{"compound": "YZn(100) surface", "space_group": "Cmcm, orthorhombic", "method": "r2SCAN meta-GGA", "work function φ [eV]": 3.1}
{"compound": "Be2PoTe", "space_group": "P3m1", "system": "interstitial H", "method": "the study of a defect in HSE06 (with r²SCAN+rVV10's lattice and size correction)", "donor level below the CBM (HSE06) [eV]": 2.21, "acceptor transition level of the defect above the valence band maximum (HSE06) [eV]": 0.34, "depth of the deepest CTL from the closest band edge (HSE06 hybrid functional) [eV]": 0.34, "H⁺ interstitial formation energy at the valence band edge with respect to gas-phase H2 (HSE06 hybrid functional) [eV]": 1.82}
{"compound": "LiYMo6Se8(010) surface", "space_group": "P1, triclinic", "method": "r2SCAN meta-GGA", "remark": "may be polar", "surface energy σ [J m⁻²]": 0.5}
{"compound": "ZnAu2O4", "space_group": "C2/m, monoclinic", "method": "HSEsol", "E_form [eV/atom]": -0.5}
{"compound": "Pt7IrO15F", "space_group": "P32", "system": "(10-10) surface", "method": "r2SCAN meta-GGA", "surface energy σ [J m⁻²]": 1.7}
{"compound": "YNi4Ru", "space_group": "Cmmm", "system": "(130) surface", "method": "r2SCAN meta-GGA", "surface energy σ [J m⁻²]": 2.1}
{"compound": "Rb2LiInF6", "space_group": "Fm-3m, cubic", "method": "r2SCAN meta-GGA", "volume per atom [A^3/atom]": 15}
{"compound": "LiBiO2(OH)2", "space_group": "C2/m", "method": "r²SCAN+D4", "magnetic moment per atom [μ_B/atom]": 0.0}
{"compound": "CuCoO2 delafossite(01-12) surface", "method": "r2SCAN meta-GGA", "E_ad for NH3 adsorption [eV]": -1.32}
{"compound": "Ir4Cu", "space_group": "P-3m1, trigonal", "method": "r2SCAN meta-GGA", "compression modulus [GPa]": 321}
{"compound": "MnCo3B4", "space_group": "Pm, monoclinic", "method": "r2SCAN meta-GGA", "volume per atom [A^3/atom]": 8}
{"compound": "Ni5Mo2TeO14", "space_group": "R3, rhombohedral", "method": "r²SCAN+U+rVV10", "remark": "the magnetic order is undecided", "max. atomic moment [μB]": 1.70, "net magnetization [T]": 0.09, "energetic preference for ferromagnetism over the lowest-lying alternative ordering [meV per magnetic atom]": -16}
{"compound": "CsCuThTe3", "space_group": "Cmcm, orthorhombic", "method": "r2SCAN meta-GGA", "compression modulus [GPa]": 23}
{"compound": "Cu2Se", "space_group": "P-3m1", "method": "r2SCAN meta-GGA", "mass density [g cm⁻³]": 6.69, "energy above the convex hull of competing phases [meV atom⁻¹]": 53, "cohesive energy per atom [eV/atom]": 3.55, "lab value": "Cu2Se (cubic, Fm-3m): density = 6.71 g/cm³; Cu2Se (phase not stated): cohesive energy = 3.34 eV per atom (heats of formation)"}
{"compound": "TaS2Br2", "space_group": "C2/m, monoclinic", "method": "G0W0 from r²SCAN (with r²SCAN's spin-orbit coupling added)", "smallest direct bandgap in single-shot GW (G₀W₀) with spin–orbit effects [eV]": 2.98, "smallest vertical gap minus band gap by single-shot GW including spin-orbit effects [eV]": 0.00}
{"compound": "TlYZnS3", "space_group": "Cmcm, orthorhombic", "method": "r2SCAN meta-GGA", "E_form [eV/atom]": -1.4}
{"compound": "Y4NiTe3(121) surface", "space_group": "P2/c, monoclinic", "method": "r2SCAN meta-GGA", "remark": "on (121), N next to Y, H to Ni and Y", "energy barrier for NH3 dissociation from the molecularly adsorbed state (r²SCAN) [eV]": 0.69, "r²SCAN transition state energy for dissociative chemisorption of NH3 [eV]": -0.41, "final-state energy for NH3 dissociation onto adjacent sites (r2SCAN) [eV]": -1.71}
{"compound": "macedonite (PbTiO3)", "system": "(111) slab", "method": "r2SCAN meta-GGA", "surface energy σ [J m⁻²]": 0.9}
{"compound": "RbNbTe2", "space_group": "P63/mmc", "system": "elements: metals", "method": "r²SCAN+rVV10", "formation energy E_f of the most favorable swap defect between two different elements [eV]": 3.86}
{"compound": "Sc2Pt5Al(041) surface", "space_group": "Pbam, orthorhombic", "method": "r2SCAN meta-GGA", "work function φ [eV]": 4.5}
{"compound": "Sc3Ti2Pt3", "space_group": "P6_3/mcm, hexagonal", "method": "r2SCAN meta-GGA", "max. atomic moment [μB]": 0.54, "net magnetization [T]": 0.18, "absolute value of the spin polarization at E_F [%]": 6, "energetic preference for ferromagnetism over the lowest-lying alternative ordering [meV per magnetic atom]": 10}
{"compound": "La4Ru15SbAs45Te3", "space_group": "R3, rhombohedral", "method": "r2SCAN meta-GGA", "E_form [eV/atom]": -0.5}
{"compound": "Gd7ScSi6O24", "space_group": "R3, rhombohedral", "method": "r2SCAN meta-GGA", "volume per atom [A^3/atom]": 13}
{"compound": "TaWAu", "space_group": "P4/nmm, tetragonal", "method": "DFT (PBEsol)", "mass density [g cm⁻³]": 18.72, "energy above the convex hull of competing phases [meV atom⁻¹]": 81, "density of states at the Fermi energy [per eV per atom]": 0.71}
{"compound": "Mg2PI", "space_group": "P-3m1, trigonal", "method": "HSE06 hybrid DFT", "calculated minimum direct band gap [eV]": 3.57, "mass density [g cm⁻³]": 3.24}
{"compound": "HoNiGe3(111) surface", "space_group": "Cmmm, orthorhombic", "system": "without spin polarization", "method": "r2SCAN meta-GGA", "surface energy σ [J m⁻²]": 1.2}
{"compound": "Ba8Hf6O19", "space_group": "P4/mmm, tetragonal", "method": "r2SCAN meta-GGA", "mass density [g cm⁻³]": 7.82, "energy above the convex hull of competing phases [meV atom⁻¹]": 38, "cohesive energy per atom [eV/atom]": 6.74, "density of states at the Fermi energy [per eV per atom]": 0.03}
{"compound": "Ag7Hg4AlSn3TcTe8Se8", "space_group": "P1, triclinic", "method": "r²SCAN+rVV10", "magnetic moment per atom [μ_B/atom]": 0.0}
{"compound": "ZnZrF6", "space_group": "R-3, rhombohedral", "method": "r2SCAN meta-GGA", "compression modulus [GPa]": 13}
{"compound": "BaSrCa5Bi2SiO6", "space_group": "Amm2, orthorhombic", "method": "r2SCAN meta-GGA", "compression modulus [GPa]": 53}
{"compound": "Ru2VGe(111) surface", "space_group": "Fm-3m, cubic", "method": "r²SCAN+rVV10", "surface energy σ [J m⁻²]": 2.6}
{"compound": "TaNi13Pd2Al4", "space_group": "P42/m", "method": "r2SCAN meta-GGA", "magnetic moment per atom [μ_B/atom]": 0.1}